Crystal & Functional & Remark & Hopping diffusion barrier in the easiest direction [eV] \\
\hline
single Ir atom adsorbed on Ru(0001) at a biaxial strain of −1.5% & GGA-PBEsol & not checked against measurements & 0.470 \\
a single Co adatom on Cu(111) with Al in a quarter of its top layer & r²SCAN+rVV10 & not checked against measurements; the added element's arrangement is assumed & 0.272 \\
single Cu adatom on W(110) with Mn in a quarter of its top layer & RPBE & not checked against measurements; the added element's arrangement is assumed & 0.312 \\
a single Cu adatom on two layers of pseudomorphic Nb on Mo(110) & RPBE & not checked against measurements; the added element's arrangement is assumed & 0.214 \\